First-principles data

## α-cristobalite SiO2(101) with 2.4 OSiMe3 and 2.4 OH per nm², surface Si atom (bonded to O and 2 C, and to C of the adsorbate; 1.3 Å below the adsorbate-free surface's top heavy atom) beside reacted C2H2 (turned into C3H5 (with CH3 from the slab, on Si)), coverage 0.61 per nm²
r2SCAN on r2SCAN+rVV10 geometries results
remark: one of several forms of this termination; other products may be lower
Bader charge of Si (ground state): 2.90 e
Bader charge of Si (with the core hole, counting its charge): 2.20 e